## rutile-phase TiO2 containing 1 Zn in place of Ti and 1 vacant O site per 8 formula units, energetically most favorable arrangement found, stress-free monoclinic cell (Cm), referred to ideal rutile axes with a ≤ b
PBEsol results
remark: the same calculation in r2SCAN+rVV10 missed its lab check; the cell is polar, so this may be a frozen ferroelectric's response; undoped rutile TiO2 comes out much too soft
soft-mode frequency along a: 98 cm-1
soft-mode frequency along b: 98 cm-1
soft-mode frequency along c: 93 cm-1
soft-mode share of the ionic permittivity along a: 0.26
soft-mode share of the ionic permittivity along b: 0.26
soft-mode share of the ionic permittivity along c: 0.12

## a-In–Ga–Zn–O with cation ratio In:Ga:Zn = 1:1:2, H atom (neighbours In at 2.19 Å (which has 5 O); nearest O at 2.55 and 2.68 Å; H at 0.787 Å) at an O vacancy holding two H (charge +1; as H2; the missing O was bonded to 2 In and 2 Zn; nearest metals In at 2.1 Å, Zn at 2.3 Å, In at 2.6 Å, Zn at 3.0 Å and Ga at 3.4 Å)
LAK on r2SCAN geometries results
remark: not checked against measurements; a learned potential made the glass; it may ionize in a larger cell; this form is never the stable one in HSE06
isotropic ¹H hyperfine coupling: -26.5 MHz
principal ¹H hyperfine value (smallest in size): 1.5 MHz
principal ¹H hyperfine value (middle in size): -39.7 MHz
principal ¹H hyperfine value (largest in size): -41.2 MHz

## rocksalt Al0.67Sc0.33N co-doped with 4.17% Be on the cation sublattice and 4.17% O on the anion sublattice, σ = 0, single SQS configuration, Al30Sc16Be2N46O2
LDA results
remark: the same calculation in HSE06 missed its lab check
calculated band gap (counting any defect levels): 1.28 eV

## perovskite-phase SrHfO3 with 1 scandium substituted for hafnium and 1 hydrogen interstitial for every 8 formula units, lowest-energy config. found, stress σ = 0, s.g. P1
r2SCAN+rVV10 results
remark: not checked against measurements
largest displacement of O from its ideal site: 0.53 Å
mean bond length of H: 0.983 Å
shortest bond of H: 0.983 Å
effective coordination number of H: 1

## gaseous RhCl(CO), name: carbonylchlororhodium
ωB97M-V//ωB97X-D3(BJ) results
remark: a ground state's spin is unsure
change in the cation's energy on relaxing from the neutral's geometry: -0.65 eV
change in the anion's energy on relaxing from the neutral's geometry: -0.16 eV

## an isolated pair of neutral Y atoms, lowest electronic state found, relative to the separate atoms
scalar-relativistic ωB97M-V results
remark: not checked against measurements
interaction energy (1.3 Å apart): 61.18 eV
interaction energy (1.4 Å apart): 41.10 eV
interaction energy (1.5 Å apart): 27.62 eV
interaction energy (1.6 Å apart): 18.49 eV
interaction energy (1.8 Å apart): 7.697 eV
interaction energy (2 Å apart): 2.676 eV

## surface-hydroxylated m-HfO2(-111) (2.3 OH_t and 2.3 OH_br per nm²), Hf atom (in Cl2Hf; bonded to 2 Cl, and to 2 O of the surface) of the adsorbed product of the step O-H* + O-HfCl3* → (O)2HfCl2* + HCl (earlier: HfCl4 binds at O-H and loses Cl as HCl), adsorbed at an areal density of 0.76/nm²
r2SCAN ΔSCF on r2SCAN+rVV10 geometries results
remark: not checked against measurements; the product may have lower forms; less sure for a transition metal in a compound
core-level Hf 4f7/2 binding-energy shift (relative to Hf bonded to 4 Cl in gaseous HfCl4): -2.53 eV
initial-state part of the Hf 4f7/2 shift (relative to Hf bonded to 4 Cl in gaseous HfCl4): -1.54 eV
final-state (screening) part of the Hf 4f7/2 shift (relative to Hf bonded to 4 Cl in gaseous HfCl4): -0.99 eV

## (101)-oriented α-cristobalite SiO2 with a single-silanol surface concentration of 4.9 × 10¹⁴ cm⁻², C atom (in C8H19HfN2; bonded to 2 H, N and C; one of 3 alike) of the adsorbed product of the step O-Hf(NEt2)3* → O-Hf(NEt2)(NEtCHMe)* + HNEt2 (earlier: Hf(NEt2)4 binds at O-H and loses NEt2 as HNEt2), adsorbed at an areal density of 0.61/nm²
r2SCAN ΔSCF on r2SCAN+rVV10 geometries results
remark: its lab check passed, but had no case like this; the product may have lower forms
core-level C 1s binding energy (from the vacuum level of the adsorbate-free surface, calibrated to one measured line): 290.61 eV

## amorphous In-Ga-Zn oxide (In:Ga:Zn = 2:2:1), Ga atom (bonded to 4 O; 2.67 Å from the defect) at interstitial H (charge -1; as H on metal; nearest metals Zn at 1.6 Å, In at 2.1 Å, Ga at 2.7 Å, In at 2.8 Å and In at 3.3 Å)
LAK on r2SCAN geometries results
remark: such values missed their lab check; a learned potential made the glass; usually not the lowest form at this charge; includes a lasting rearrangement of the glass; the sign means little, as η is near 1
quadrupole coupling C_Q of ⁷¹Ga: -28.9 MHz

## glassy InGaZnO4, In atom (bonded to 6 O; 2.56 Å from the defect) at interstitial H (charge +1; as a hydroxyl; nearest metals Zn at 2.3 Å, Zn at 2.5 Å, In at 2.5 Å, In at 2.6 Å and In at 2.8 Å)
r²SCAN results
remark: such values missed their lab check, which had only other elements; a learned potential made the glass
quadrupole coupling C_Q of ¹¹⁵In: 287 MHz
field-gradient asymmetry η: 0.26

## diamond cubic Si, cadmium on a lattice site, charge +1, spin 3/2, about Td symmetry, nucleus: Cd with 4 Si at 2.58 Å, part of the defect and with the most spin
PBEsol on HSE06 geometries results
remark: the isotropic part lacks core polarization
isotropic ¹¹¹Cd hyperfine coupling a: 55.6 MHz
axial ¹¹¹Cd hyperfine coupling b (A∥ = a + 2b): 0.00 MHz

## gaseous SnMe3(vinyl), name: trimethyl(vinyl)tin
ωB97M-V without VV10//ωB97X-D3(BJ) results
dipole moment: 0.22 D

## HfO2 (amorphous) on MoS2 (monolayer), mean line of the regular Mo atoms inside the monolayer MoS2 in a stack
r2SCAN ΔSCF on HSE06+D3(BJ) geometries results
remark: one small model of the interface
core-level Mo 3d5/2 binding energy (from the valence band maximum of monolayer MoS2, calibrated to one measured line): 228.40 eV

## gaseous MeNHNH2, name: methylhydrazine
binary-encounter-Bethe (BEB) theory on Hartree-Fock orbitals with an ωB97M-V threshold results
remark: not checked against measurements
total electron-impact ionization cross section at 70 eV: 7.73 Å²
total electron-impact ionization cross section at 100 eV: 7.65 Å²
total electron-impact ionization cross section at 200 eV: 6.20 Å²
total electron-impact ionization cross section at 500 eV: 3.69 Å²
total electron-impact ionization cross section at 1000 eV: 2.25 Å²

## gas-phase dissociative electron attachment e⁻ + RuCp(SiH3)(CO) → RuCp(SiH3)⁻ + CO
ωB97M-V//ωB97X-D3(BJ) results
remark: not checked against measurements; far from the other functionals; a ground state's spin is unsure
thermochemical threshold energy at 0 K: 1.53 eV

## Si in place of one N atom in the top plane of the N-terminated ε-TaN(10-11) surface, Si moves off-site on relaxation
rev-vdW-DF2 results
remark: this method missed its lab check on pure metals; metastable, as the impurity lies lower away from the site
substitution energy (Si taken from solid Si, N returned to gaseous NH3 minus 3/2 H2): 1.84 eV
segregation energy (from the like site 4.8 Å deep, negative if this site is favored): -3.92 eV